{"formula": "MgH4O2Br2", "sg": "C2/m", "case": "neutral Ar interstitial, 27-atom cell, from the pure elements", "xc": "MACE-MPA-0 (machine-learned potential)", "formation energy E_f [eV]": 0.9}
{"formula": "hexagonal Ti₇Nb₃Ga₃Sb₃", "sg": "P6̄2m", "case": "V_Ti⁰ center (8-fold site), 32 atoms per supercell, pure elements as reference", "xc": "HSE06", "remark": "doubtful: it includes the strain energy of another functional's geometry", "formation energy E_f [eV]": 1.9}
{"formula": "monoclinic Cd₂Zn₂Se₃Te", "sg": "Pm", "case": "Tl_Cd center (next to 4 Se), doped with 12.5% thallium", "xc": "PBEsol", "net magnetic moment of the simulation cell (spin only) [Bohr magnetons]": 0.926, "highest spin moment of any atom [Bohr magnetons]": 0.165}
{"formula": "rhombohedral SnZrCl₆", "sg": "R3̄", "xc": "LAK", "theoretical largest Eg near the Fermi energy [eV]": 2.655, "theoretical HOMO-LUMO gap [eV]": 2.655}
{"formula": "InGaTe₂", "case": "Pb_In center in a sheet, sublattice concentration 1/9", "xc": "r²SCAN+rVV10", "remark": "doubtful: it includes the strain energy of another functional's geometry", "ΔE_sub [eV]": 1.3}
{"formula": "Ti3IrO", "sg": "I4/mcm", "xc": "r2SCAN", "unit-cell edge length a [Å]": 5.682, "lattice parameter c [Å]": 8.323}
{"formula": "rhombohedral CaBi₂HfO₆", "sg": "R3", "case": "Ge_Bi center (site 2 of 2), sublattice concentration 1/6", "xc": "r2SCAN", "net magnetic moment of the simulation cell (spin only) [Bohr magnetons]": 1, "highest spin moment of any atom [Bohr magnetons]": 0.333}
{"formula": "Au13Cu2", "sg": "P-1", "xc": "WC", "remark": "doubtful: it includes the strain energy of another functional's geometry", "E_f [eV per atom]": 0.0}